Formula	Symmetry	System	Functional	Mean atomic volume [Å³ per atom]
trigonal Al2YScO6	P-3m1	-	PET-OMat-S (machine-learned potential)	11.3
trigonal ZnHgS2	P3m1	-2% [11-20] uniaxial strain	Stillinger-Weber (force field)	22.2
Ba2CuS3	P-6	-	PBE+D3(BJ)	34.1
FeCo3Cr2O8	Cm	-	PBE+U	10.8